According to rev-vdW-DF2, a single Ga_Si defect 3.0 Å beneath the Si-terminated NiSi2(111) surface (remark: this method missed its lab check on pure metals) has a ΔE_sub (Ga from GaH3(g) − 3/2 H2(g), Si to Si(s)) of -1.72 eV and a solute segregation energy (zero at the corresponding site 4.6 Å deep, negative where this site is more stable) of 0.00 eV.
At the ωB97M-V/SMD//B3LYP-D4 level, the aqueous Si(OH)3-OSiH3 + HF2⁻ reaction (Si–O cleavage, SiO2 cluster model) (1 further explicit water, etchant at 1 mol/L, associative path) (remark: this method missed its lab check; with so few waters the separated reactants lie too high, so the etchant seems too reactive) shows a ΔG of the reactant complex vs. separated reactants (25 °C) of 6.3 kJ mol⁻¹, a relative Gibbs energy of TS1 (Si-F formation, 25 °C, separated reactants taken as zero) of 35.3 kJ mol⁻¹, a G(adduct intermediate) − G(separated reactants) at 25 °C of 22.0 kJ mol⁻¹, a ΔG(separated reactants → TS2) for Si–O bond cleavage with transfer of hydrogen at 25 °C of 38.4 kJ mol⁻¹ and a free energy of the product complex with respect to the isolated reactants at 25 °C of 9.1 kJ mol⁻¹.
At the LAK on r²SCAN geometries level, an O atom (bonded to 2 Ga and 1 Zn; 3.29 Å from the defect) at an O vacancy (charge 0; the missing O was bonded to 1 In and 2 Ga; nearest metals Ga at 1.4 Å, Ga at 1.7 Å, In at 2.3 Å, Ga at 3.5 Å and Zn at 3.6 Å) in amorphous oxide with a metal composition of In:Ga:Zn = 2:3:1 (remark: such values missed their lab check; a learned potential made the glass; the sign means little, as η is near 1) shows a NQCC C_Q for ¹⁷O of -4.61 MHz.
At the PBEsol ΔSCF on r²SCAN geometries level, an interstitial B atom in alpha-quartz silica [P3221] (charge -1, atom: Si with 3 O at 1.63 to 1.65 Å and 1 B at 1.96 Å, 2.0 Å from the defect) (remark: such values missed their lab check; the frozen core may make Si's shifts 10 to 20% too large) shows a Si 2p core-electron binding energy shift (ΔCEBE) relative to the pristine lattice of -2.18 eV.
According to r²SCAN+rVV10, a structurally rearranged, initially clean (001) face of monoclinic HfO2 with 2.8 oxygen atoms per square nanometer each replaced by 2 F (periodic surface cell, 1.05 nm² in area) has a nbb,broken per simulation cell of 0.0.
At the B3LYP-D4/C-PCM level, the second transition structure in the reaction where NH3 cleaves the Si–N bond of Si(OH)3–N(SiH3)2 (a molecular model of silicon nitride) in water (3 further explicit waters, etchant at 1 mol/L, associative path; at this point: Si-N breaks) shows a Si–N_LG distance (LG: leaving group) of 2.284 Å and a magnitude of the imaginary vibrational frequency of 134 cm⁻¹.
According to RPBE ΔSCF on r²SCAN+rVV10 geometries, a surface Al atom (bonded to 6 Ru and 2 Al, and to Si of the adsorbate; 0.2 Å above the adsorbate-free surface's top heavy atom) beside reacted SiH3(NiPr2) (split into C6H15NSi (on Al and Ru) and 2 × H (on Ru)) on bare RuAl(110) surface (adsorbate coverage of 1.00 per nm²) (remark: its lab check passed, but had no case like this; its calibration, in a metal, may not carry over; other products may be lower) has an Al 2p3/2 binding energy (referenced to the Fermi level, calibrated to one measured line) of 72.36 eV.
At the harmonic transition-state theory on r²SCAN+rVV10//rev-vdW-DF2 level, the reaction between the adsorbates Ti(N(CH3)2)2Cl2 and AlI3 that leaves Ti(N(CH3)2)2Cl and AlClI3 bound to the aluminum-terminated (110) face of Al3Ti (remark: the same calculation in rev-vdW-DF2 missed its lab check on barriers; a bond is so stretched that an adsorbate may be little more than its pieces; may include the slab's own magnetism; the program warned about an electronic state; only an estimate, as no saddle converged; further bonds break past the saddle) shows a log10 of the reverse rate coefficient in s⁻¹ per surface site at 300 °C, for unit coverages of the reacting species of 6.7.
At the B3LYP-D4/C-PCM level, the first transition state in the aqueous cleavage of the Si-O bond of Si(OH)3-OSi(OH)3 (a cluster model of SiO2) by HF with HCl (3 further explicit waters, etchant at 1 mol/L, its parts already together, associative path; at this point: Si-F forms and H transfer) shows a Si–O_LG distance (LG: leaving group) of 1.627 Å, a magnitude of the imaginary vibrational frequency of 208 cm⁻¹, an interatomic distance r(Si-F) for the developing bond of 2.118 Å and an attack angle relative to the bond to the leaving group of 84 deg.
According to transition-state theory on RPBE with r²SCAN+rVV10's prefactor, one adsorbed Ir atom at a B-type step (triangular microfacet) of Ir(111) with an alternating Ir–Zn step edge (remark: the same calculation in r2SCAN+rVV10 missed its lab check on barriers; the adatom is metastable, as it's lower once it enters or rearranges the surface; the added element's arrangement is assumed) has a per-path rate constant for adatom hopping on the terrace at 25 °C of 320000 s⁻¹, a per-path rate constant for adatom hopping on the terrace at 100 °C of 7.7e+06 s⁻¹, a per-path rate constant for adatom hopping on the terrace at 250 °C of 2.9e+08 s⁻¹ and a per-path rate constant for adatom hopping on the terrace at 400 °C of 2.1e+09 s⁻¹.
According to r²SCAN, V_Ga-mediated Zr_Ga diffusion in gallium nitride (path: the lowest for long-range travel, charge -2) (remark: not checked against measurements) has a barrier height for migration of 2.66 eV.
According to HSE, a Mn atom occupying a Si lattice site in beta-silicon nitride (charge -1, spin 2, about Cs symmetry, nucleus: Si with 4 N at 1.69 to 1.75 Å, 3.1 Å from the atom with the most spin, mean of 2 alike) (remark: the isotropic part lacks core polarization) has a weakest principal silicon-29 hyperfine coupling of -4.31 MHz, a ²⁹Si principal hyperfine coupling constant (intermediate in magnitude) of -4.67 MHz and a ²⁹Si principal hyperfine coupling constant of largest magnitude of -6.44 MHz.
At the HSE06 (relaxed in HSE06) level, interstitial H in amorphous InGaZnO4 of low density (5.53 g/cm³) (168-atom sample no. 6) (remark: a learned potential made the glass; the activation energy is too high, to judge by measurements) shows a minimax barrier for long-range diffusion starting at the lowest-energy site, charge state +1 of 1.35 eV.
According to ωB97M-V//ωB97X-D3(BJ), the gas-phase dissociative electron attachment e⁻ + Ti(NMe2)2(OH) → Ti(NMe2)2 + OH⁻ (remark: not checked against measurements) has a thermochemical threshold at 0 K of 3.57 eV.
According to r²SCAN, interstitial F at the Σ7 (321)[-111] symmetric tilt grain boundary in CsCl-type NiAl (0.92 nm² per solute atom) (remark: not checked against measurements) has a segregation energy for the energetically preferred site, interstitial solute in bulk NiAl as reference (negative = stable segregation) of -1.88 eV.
At the ωB97M-V//ωB97X-D3(BJ) level, the gas-phase dissociative ionization e⁻ + SiH3CH2SiH2Me → CH3SiH2CH2SiH2⁺ (rearranged) + H + 2 e⁻ (parent molecule: 1,3-disilabutane) (remark: not checked against measurements) shows a thermochemical threshold at 0 K of 10.09 eV.
At the PBEsol on r²SCAN geometries level, V_Zr in a-Cu50Zr50 (site average) (remark: not checked against measurements; a learned potential made the glass; only 1 site gave a value; sites were chosen for an easy hop of the host's atom) shows an activation barrier for an adjacent Zr atom to fill the vacancy of 0.25 eV.
According to r²SCAN+rVV10, pseudomorphic ruthenium on TiN(111) with a complete oxygen monolayer in the next nitrogen sites (remark: this method missed its lab check on wetting; an idealized termination) has a differential formation energy per atom of monolayer 1, unstrained bulk metal reference (wetting if negative) of 2.78 eV, a layer 2 addition energy per atom, relative to the equilibrium bulk metal of -0.01 eV, a layer 3 addition energy per atom, relative to the equilibrium bulk metal of 0.34 eV, a change in surface free energy from the first ML at 0 K, with the metal chemical potential set to the bulk metal of 5.77 J m-2 and an adsorption energy per atom of the first monolayer, free-atom reference (positive = exothermic) of 3.89 eV.
At the r²SCAN+rVV10 level, the etch step F(g) → F (on the site's own Ge), with none of the surface's bonds parted (the first reaction of F• near the Ge-Ge back bond of (*Ge)2GeF2; once the site has reacted with 1 F2) on Si0.5Ge0.5(100)-(2×1), with one F on each dimer atom (1.22 nm² cell) (remark: its electronic state is in doubt; one random arrangement of the alloy) shows a reaction ZPE change, ΔZPE_rxn (product minus separated reactants) of 0.05 eV.
At the GGA-PBEsol level, a self-supporting film (orientation (110), thickness 1.4 nm) of cobalt aluminide [Pm-3m] (7 monolayers, 300 K, transport along [1-10]) (remark: not checked against measurements) shows a width-normalised Sharvin conductance GSh/W of 7.02 G₀/nm, a ballistic conductance per unit cross-sectional area of 0.389 ×10¹⁵ S/m², a ballistic G/A as a fraction of the bulk value of 0.893 and a (σ/τ)/(σ/τ)_bulk at equal constant τ of 0.761.
At the r²SCAN-D4//ωB97X-D3(BJ) level, the gas-phase ion-pair formation e⁻ + YCl2(NHMe) → YCl2⁻ + NHMe⁺ (rearranged) + e⁻ (remark: not checked against measurements) shows a thermochemical threshold at 0 K of 8.84 eV.
At the one-shot HSE06 on r²SCAN+rVV10 orbitals and geometries level, a free-standing α-Al2O3(01-12) thin film (corundum, R-3c, 8 cation layers) (planes indexed using lattice constants 4.8, 4.8, 13.0 Å, after adsorption of 2 H2O on each face of the 24 Å² cell) (remark: not checked against measurements) shows an energy relative to bulk corundum (α phase, R-3c) and isolated H2O at 0 K of -32.4 meV per cation.
According to harmonic transition-state theory on r²SCAN+rVV10//rev-vdW-DF2, the reaction Ru(hfac)2* + O* → Ru(CF3C(O)CC(CF3)O)(hfac)* + OH* on Ru(0001) (hfac: hexafluoroacetylacetonate) (remark: the same calculation in rev-vdW-DF2 missed its lab check on barriers) has a base-10 logarithm of the per-site forward rate constant in s⁻¹ at 200 °C and unit coverages of -8.8, a base-10 logarithm of the per-site forward rate constant in s⁻¹ at 300 °C and unit coverages of -4.9, a base-10 logarithm of the per-site forward rate constant in s⁻¹ at 400 °C and unit coverages of -2.2 and a log10 of the reverse rate coefficient in s⁻¹ per surface site at 300 °C, for unit coverages of the reacting species of 3.2.
According to r²SCAN+rVV10, AlMe2Cl adsorbed on GaAs(100)-(2×2), ending in As dimers with one H each (molecular adsorption, coverage 0.78 nm⁻²) has a net Bader charge of the adsorbate of -0.04 e and an E_vac(after adsorption) − E_vac(before adsorption) of 0.30 eV.